First-principles data

Task: estimate the PBEsol+D3(BJ) result for Cd3PbSe4 (Amm2) (remark: doubtful: it includes the strain energy of another functional's geometry).
Answer: formation energy per atom -0.35 eV per atom

Task: estimate the DFT-PBE result for Mo2YKO6 (P-6m2, No. 187).
Answer: formation energy per atom -1.88 eV per atom

Task: estimate the DFT-PBE result for LuGa2AlO6 (R3) (remark: doubtful: it includes the strain energy of another functional's geometry).
Answer: formation energy per atom -2.51 eV per atom

Task: estimate the rev-vdW-DF2 result for Pb2CGe (P-4m2, No. 115).
Answer: formation energy per atom 1.00 eV per atom